Calculated properties

Task: estimate the r2SCAN+D3(BJ) result for Cu1 Hf2 In1 O6 (R3, rhombohedral).
Answer: theoretical largest spacing between adjacent energy levels near the Fermi level 1.432 eV and theoretical occupied-unoccupied gap 1.432 eV

Q: What does PBEsol give for the (101) surface of As2 Ba1 Sc2 (I4/mmm, tetragonal) (12.5 Å thick)?
A: The work function φ is 3.28 eV.

Q: What does r2SCAN give for the point defect V_In^0 (site 7 of 7) in ordered In0.875Ga0.125P0.75As0.25 (Pm, monoclinic) (32-atom simulation cell, with respect to the elemental phases)?
A: The formation energy E_f is 4.11 eV.

Q: What does r2SCAN give for Pd2Au3In8 (Cmmm)?
A: The N(E) within ~0.4 eV of E_F is 0.338 states/eV per atom.

Task: estimate the SevenNet-0 (machine-learned potential) result for trilithium niobate (Pmn21, orthorhombic).
Answer: Voigt–Reuss–Hill shear modulus 27.64 GPa, aggregate Young's modulus Y (VRH) 71.43 GPa, Poisson's ratio from the Hill-averaged bulk and shear moduli 0.292, polycrystalline longitudinal sound velocity 5.502 km s⁻¹, S-wave velocity of the polycrystalline material 2.982 km s⁻¹ and Debye temperature (elastic) 434.3 K

Q: What does HSE06 give for a neutral H interstitial in Ba2AgZn3In4 (P-4m2) (30-atom cell)?
A: The N(E) within ~0.4 eV of E_F is 0.422 states/eV per atom.

Q: What does r2SCAN+SOC give for the point defect Zr_Ta (next to 2 Ir and 6 W) in Ir1 Ta4 W3 (Pmmm, orthorhombic) (on 1 of 16 sublattice sites) (remark: doubtful: it includes the strain energy of another functional's geometry)?
A: The ΔE_sub is 0.51 eV.

Task: estimate the r2SCAN result for Mg1 Na2 Se4 Sn1 (I-4, tetragonal).
Answer: single-crystal elastic constant C13 24.03 GPa, single-crystal elastic constant C33 20.03 GPa, single-crystal elastic constant C44 14.15 GPa, Poisson's ratio from the Hill-averaged bulk and shear moduli 0.360, polycrystalline longitudinal sound velocity 3.061 km s⁻¹ and S-wave velocity of the polycrystalline material 1.431 km s⁻¹

Task: estimate the r2SCAN result for the point defect P_Se in Na1 S1 Se1 Y1 (R3m, rhombohedral) (on 1 of 7 sublattice sites) (remark: doubtful).
Answer: maximum atom-resolved spin moment 0.470 μ_B

Task: estimate the optB88-vdW result for the point defect Ta_La^0 in La1 O9 Ta3 (Pnma, orthorhombic) (52-atom simulation cell, with respect to the elemental phases) (remark: doubtful: it includes the strain energy of another functional's geometry).
Answer: formation energy E_f 6.36 eV

Task: estimate the r2SCAN result for the point defect Li_i^0 in ordered Sn0.8Ge0.2Te (C2/m, monoclinic) (supercell of 30 atoms).
Answer: largest atomic shift in the host crystal 0.288 Å

Task: estimate the BLYP result for Ga1 Ge2 Ir1 (Cmcm, orthorhombic).
Answer: N(E) within ~0.2 eV of E_F 0.212 states/eV per atom

Task: estimate the r2SCAN result for SrAuAg2 (R3m).
Answer: lattice parameter a 4.709 Å and c lattice constant 15.38 Å

Q: What does BEEF-vdW give for Au1 Cu1 Ni2 (I-4m2, tetragonal)?
A: The theoretical E_gap is 0.00 eV.

Q: What does r2SCAN give for the (010) surface of Ga2Al3P4As (Imm2) (5.8 Å film)?
A: The specific surface energy is 1.01 J/m2.

Task: estimate the r2SCAN result for the point defect Al_Ge (next to 2 Ge, 3 Si and 5 W) in ordered W0.8Mo0.2GeSi (P1, triclinic) (on 1 of 10 sublattice sites).
Answer: N(E) within ~0.4 eV of E_F 0.198 states/eV per atom